Computed values

ωB97X-D3(BJ) run on gaseous CoCl2(OMe2)⁻, triplet, in loosely held pieces, anion of: dichloro(dimethyl ether)cobalt finished: minimum internuclear distance r_min(Co–Cl) = 2.178 Å, r(Co-O) = 4.286 Å